First-principles data

[r2SCAN with HSE06 band edges] HfTiO4 in I4_1/a, Al-for-Hf substitution: transition level above valence band (0/-1) = 0.88 eV, transition level below conduction band (0/-1) = 4.09 eV
[r2SCAN with HSE06 band edges] LiCa7Ge3H3 in Pnma, interstitial Ge: emission width at 300 K (electron capture at charge +1) = 0.28 eV
[r2SCAN] inverse Heusler Fe2CoGe, neutral vacant Fe site, under Fe-rich growth conditions, 4a site at x = 0, y = 0, z = 0: defect formation energy = 0.15 eV
[r2SCAN with HSE06 band edges] rhombohedral β-CuSCN, H interstitial: zero phonon line (electron capture at charge 0) = 2.32 eV, relaxation energy (electron capture at charge 0) = 0.36 eV, mean phonon energy (electron capture at charge 0) = 89 meV, classical barrier to nonradiative capture (electron capture at charge 0) = 2.69 eV, emission peak if radiative (electron capture at charge 0) = 1.96 eV, emission width at 300 K (electron capture at charge 0) = 0.43 eV
[HSE06] (110)-oriented wurtzite-stannite Cu2MnGeSe4 surface, terminated by MnSe over CuSe, from the bulk band edges: electron affinity = 4.26 eV
[r2SCAN+rVV10] Au0.722Bi1.278Se3 in R-3m, disordered solid solution (remark: The cell didn't keep the structure that is given, since its atoms moved up to 1.1 Å from their sites, so its values are those of a distorted form; Its Au was calculated without spin, though such an ion may have a moment. In our three tests the state with spin was the lower, so these values may be a wrong state's): energy of formation = -0.22 eV per atom
[HSE06] Cd8Te7Se in F-43m, vacant Te site, crystallographic site 4a located at 0, 0, 0 (remark: further charges may be stable): transition level above valence band (+2/0) = 0.99 eV, transition level below conduction band (+2/0) = 0.41 eV
[r2SCAN+U] Sr3V0.5Ti1.5O7 in I4/mmm, random alloy: mean nearest neighbour distances (V–O) = 1.94 Å, mean nearest neighbour distances (Ti–O) = 1.96 Å
[r2SCAN with HSE06 band edges] B3 BeTe, Cu interstitial, under the most favorable growth conditions for the defect (remark: further charges may be stable): formation energy with Fermi level at valence band top (charge +1) = 0.67 eV, formation energy with Fermi level at valence band top (charge -1) = 5.16 eV
[r2SCAN] Al12Si in Im-3, (110) surface, ending in Si over Al and, on the other side, ending in Al over 2 Al: mean surface energy = 0.86 J/m², mean tensile surface stress averaged over directions = 0.9 N/m
[r2SCAN with HSE06 band edges] scheelite-type LuVO4, Si-for-vanadium substitution (remark: further charges may be stable): zero phonon line (electron capture at charge 0) = 2.99 eV, relaxation energy (electron capture at charge 0) = 1.09 eV, mean phonon energy (electron capture at charge 0) = 60 meV, lower bound on the Huang Rhys factor (electron capture at charge 0) = 18.1, classical barrier to nonradiative capture (electron capture at charge 0) = 0.83 eV, emission peak if radiative (electron capture at charge 0) = 1.90 eV
[r2SCAN+rVV10 with HSE06 band edges] ZnAs2O4 in P2_1/c, vacant Zn site, under the most favorable growth conditions for the defect: formation energy with Fermi level in mid gap = 2.15 eV
[r2SCAN with HSE06 band edges] BaNb2O6 in Pbam, Co-for-Nb substitution: unpaired electrons (charge +2) = 4, unpaired electrons (charge +1) = 3, unpaired electrons (charge 0) = 2, unpaired electrons (charge -1) = 1, unpaired electrons (charge -2) = 0.00, unpaired electrons (charge -3) = 3
[HSE06] BiS2 in C2/m, (311) surface, ending in S over S and Bi, from the bulk band edges: electron affinity = 4.12 eV
[r2SCAN with HSE06 band edges] Mg3BiN in Pm-3m, C-for-Bi substitution, under the most favorable growth conditions for the defect: formation energy with Fermi level at valence band top (charge +3) = 4.26 eV, formation energy with Fermi level at valence band top (charge +2) = 3.41 eV, formation energy with Fermi level at valence band top (charge +1) = 3.37 eV, formation energy with Fermi level at valence band top (charge 0) = 3.48 eV, formation energy with Fermi level at valence band top (charge -1) = 3.93 eV
[r2SCAN] Ti3VC4 in Cmmm: volume = 9.8 Å³ per atom
[r2SCAN with HSE06 band edges] monoclinic BaSi2O5, C-for-O substitution, Wyckoff position 8f (0.24, 0.44, 0.78), at the chemical potential limit most favorable to the defect: formation energy with Fermi level in mid gap = 4.17 eV
[r2SCAN] (331)-oriented C15 ZrIr2 surface, terminated by a half layer of Ir over Zr: surface energy = 2.16 J/m²
[r2SCAN+rVV10] (0001)-oriented gray As surface in R-3m, terminated by As over As: surface energy = 0.25 J/m²
[r2SCAN with HSE06 band edges] CuAu-ordered GaAlN2 in P-4m2, Ga vacancy: unpaired electrons (charge -2) = 1, unpaired electrons (charge -3) = 0.00
[r2SCAN+rVV10] RuCl2F in Immm: nearest neighbours (Ru–F) = 1.98 Å, nearest neighbours (Ru–Cl) = 2.35 Å
[r2SCAN] MoAl5 in R-3c, (10-11) surface, ending in Al over Al, Al, Al and Mo: work function = 4.10 eV
[r2SCAN] MnCN2 in R-3m: nearest neighbours (C–N) = 1.23 Å, nearest neighbours (Mn–N) = 2.24 Å
[r2SCAN+rVV10 with HSE06 band edges] Tl3SbS3 in R3m, vacant Sb site, under the most favorable growth conditions for the defect (remark: further charges may be stable): formation energy with Fermi level in mid gap = 1.10 eV
[r2SCAN+rVV10] CaMgPBr in R-3m: exfoliation energy = 11.7 meV/Å², exfoliation energy = 23 meV/atom, layer ionisation energy = 6.16 eV, layer electron affinity = 3.71 eV
[HSE06] 4H-SiC in P6_3mc, B-for-C substitution paired with a vacant Si site (remark: B_C–v_Si(0) can rearrange into a lower defect; B_C–v_Si(-1) can rearrange into a lower defect; B_C–v_Si can rearrange into a lower defect): transition level above valence band (0/-1) = 1.07 eV, transition level below conduction band (0/-1) = 2.07 eV
[r2SCAN+rVV10] IrVTe4 in Pmn2_1: layer spacing in the crystal = 6.40 Å, shortest contact between layers = 3.78 Å
[r2SCAN with HSE06 band edges] chalcopyrite MgSiAs2 in I-42d, Si on As's site, in the growth that favours it most: formation energy with Fermi level in mid gap = 1.59 eV
[r2SCAN] Fe2MnAl in I4mm, dilute Rh solute (remark: it replaces Fe): heat of solution at saturation = 0.67 eV, change of volume = 3.6 Å³ per solute atom, solute moment = 0.3 μB
[r2SCAN with HSE06 band edges] Bi2MgO4 in C2/m, Sn-for-Bi substitution: transition level above valence band (+1/-1) = 2.05 eV, transition level below conduction band (+1/-1) = 1.18 eV
[r2SCAN+rVV10] Ti0.238Zr0.762Te2 in P-3m1, disordered solid solution: energy of formation = -0.99 eV per atom
[r2SCAN] SiO2 in C2/c, (100) surface, ending in SiO over O, from the bulk band edges: electron affinity = 3.60 eV [lab value: SiO2 (phase not stated): electron affinity = 0.9 eV]